DFT results

Compound	Symmetry	System	measured	Theory	Result
CaNiO2	P4/mmm	-	-	RPA@r²SCAN	energy of formation -2.03 eV per atom
rock-salt ZnO	Fm-3m	-1.5% uniaxial strain along [001]	unstrained ZnO (wurtzite, P63mc): band gap = 3.37 eV	HSE06	calculated smallest direct gap 3.914 eV; energy relative to the unstrained cell 1.013 meV/atom; uniaxial stress, positive in tension -2.259 GPa